Crystal  Space group  Case  Method  Remark  Result
gas-phase reaction Al(OiPr)3 + NH3 → Al(NH2)(OiPr)2 + iPrOH  -  -  PBE0-D3(BJ)  -  magnitude of the transition state's imaginary frequency 969 cm-1; N-H distance in the transition state (breaking bond) 1.413 Å; Al-O distance in the transition state (breaking bond) 1.874 Å; O-H distance in the transition state (forming bond) 1.143 Å; Al-N distance in the transition state (forming bond) 1.901 Å
Ti5Si3  P6_3/mcm  0.2 atomic percent excess titanium  PBEsol + transition-state theory with r2SCAN vibrations  the same calculation in r2SCAN missed its lab check on diffusion in compounds; a lower path may exist  Arrhenius activation energy at 300 °C of the net-transport (not tracer) diffusivity of Si (in the basal plane) 4.21 eV; log10 of the net-transport (not tracer) diffusivity of Si in cm²/s at 100 °C (in the basal plane) -60.0; log10 of the net-transport (not tracer) diffusivity of Si in cm²/s at 300 °C (in the basal plane) -40.1; log10 of the net-transport (not tracer) diffusivity of Si in cm²/s at 400 °C (in the basal plane) -34.6
OH⁻ + Fe DEA channel of gaseous Fe(OH)  -  -  PBE0-D3(BJ)//ωB97X-D3(BJ)  not checked against measurements; a ground state's spin is unsure  thermochemical threshold energy at 0 K 1.93 eV
ZrBr4 adsorbed on Si-terminated ZrSi2(021) (axes c < a < b)  -  -  detailed balance with unit sticking on r2SCAN+rVV10//rev-vdW-DF2  the same calculation in rev-vdW-DF2 missed its lab check on binding energies  log10 of the desorption rate constant in s⁻¹ (200 °C) 0.0; log10 of the desorption rate constant in s⁻¹ (300 °C) 3.0; log10 of the desorption rate constant in s⁻¹ (400 °C) 5.1
Br/Si(001)-(2×1), Br-covered everywhere but the reaction site  -  reaction GeH4(g) → GeH3* + H* (dissociative adsorption) at the two atoms of one dimer (bare Si and bare Si), 2.36 nm² slab cell  HSE06-D3(BJ)//r2SCAN+rVV10 with a CCSD(T) cluster correction  not checked against measurements  adsorption energy before reaction (negative if bound) -0.58 eV; reaction energy (from the separated reactants to the product) -2.52 eV
(21-31) twin interface in TiB2 (AlB2 type)  -  -  DFT (PBEsol)  not checked against measurements  work of separation 5.61 J/m²
NH2 adsorbed on the Ru(10-15) surface precovered with 8.9 × 10^14 O atoms/cm²  -  simulation cell of 1.35 nm² in the surface plane  rev-vdW-DF2  the layer rearranges into a higher form than its reference, and a lower one may exist; the search may have missed a lower arrangement of the layer  shortest bond from adsorbate N to surface Ru 2.08 Å; longest N-H bond length within the adsorbate 1.03 Å
the reactant complex of the gas-phase reaction HfCl4 + C6H5OH → Hf(OC6H5)Cl3 + HCl  -  singlet; second reactant: a molecular model of a phenolic hydroxyl; surface modeled: an oxidised carbon mask, or a resist  ωB97X-D3(BJ)  -  entropy at 298 K and 1 bar relative to the separated reactants -154.4 J/(mol K); total Hirshfeld charge on the first reactant's atoms -0.21 e